Calculated properties

Q: What does DFT-HSE06 give for a neutral S-on-Cu antisite in ZrCuGaS3 (space group Cmcm) (36-atom cell)?
A: The calculated max. energy gap near E$_{F}$ is 0.938 eV and the calculated electronic gap between occupied and empty levels is 0.000 eV.